Task: estimate the DFT-r2SCAN result for tetragonal LaMg4Ni2 (P42/mnm, no. 136).
Answer: reflectance (450 nm) 66 %, reflectance (550 nm) 61 %, reflectance (633 nm) 63 % and reflectance (650 nm) 65 %

Task: estimate the DFT-r2SCAN result for tetragonal LaScPt2Ga (I-4m2, no. 119).
Answer: reflectance (450 nm) 34 %, reflectance (550 nm) 48 %, reflectance (633 nm) 50 % and reflectance (650 nm) 51 %

Q: What does DFT-r2SCAN give for tetragonal BaPtSn2Ge (I4mm, no. 107)?
A: The reflectance (450 nm) is 55 %, the reflectance (550 nm) is 55 %, the reflectance (633 nm) is 53 % and the reflectance (650 nm) is 53 %.

Task: estimate the DFT-r2SCAN result for tetragonal LaCuAl3 (I-4m2, no. 119).
Answer: reflectance (450 nm) 61 %, reflectance (550 nm) 56 %, reflectance (633 nm) 55 % and reflectance (650 nm) 55 %

Task: estimate the DFT-r2SCAN result for Mg5Pd (P-62m).
Answer: reflectance (450 nm) 77 %, reflectance (550 nm) 78 %, reflectance (633 nm) 77 % and reflectance (650 nm) 76 %

Task: estimate the DFT-r2SCAN result for rhombohedral Ta2FeCo3 (R-3m, no. 166).
Answer: reflectance (450 nm) 58 %, reflectance (550 nm) 58 %, reflectance (633 nm) 60 % and reflectance (650 nm) 60 %

Task: estimate the r2SCAN+rVV10 result for rhombohedral BaSrCuZn (R3m, no. 160).
Answer: reflectance (450 nm) 63 %, reflectance (550 nm) 68 %, reflectance (633 nm) 74 % and reflectance (650 nm) 73 %

Q: What does DFT-r2SCAN give for tetragonal Ni2RuInB (P4/mmm, no. 123)?
A: The reflectance (450 nm) is 44 %, the reflectance (550 nm) is 53 %, the reflectance (633 nm) is 57 % and the reflectance (650 nm) is 59 %.